{"compound": "orthorhombic AgAuSn₈", "space_group": "C222", "method": "SCAN", "remark": "doubtful: it includes the strain energy of another functional's geometry", "energy of mixing from AuSn4 and AgSn4 in the Ccce structure [meV/atom]": 1.644}